Simulation summary

Crystal & Space group & Theory & Result \\
\hline
VLiOF$_{4}$ & P2$_{1}$/c, #14 & r²SCAN & DOS effective mass m$_{d}$* of the conduction band 34 m₀; 300 K effective density of conduction-band states N$_{C}$ 4.9e+21 per cm³; E$_{CB2}$ − E$_{CB1}$ 0.00 eV; hole effective mass 18 m₀; m$_{dh}$* 20 m₀; effective valence band density of states (300 K) 2.2e+21 per cm³ \\
InZnPt$_{2}$Sr & I$\bar{4}$m2, #119 & r²SCAN & C$_{11}$ 113 GPa; C$_{12}$ 68.7 GPa; C$_{13}$ 89.5 GPa; C$_{33}$ 152 GPa; C$_{44}$ 27.3 GPa; C$_{66}$ 23.8 GPa \\